| Formula | Space group | Case | Functional | Theoretical band gap [eV] |
|---|---|---|---|---|
| LiC | #216 | - | DFT-PBEsol | 0.00 |
| Li3Ga | #225 | uniaxially strained by +1% along [111], zero transverse strain | rev-vdW-DF2 | 0.00 |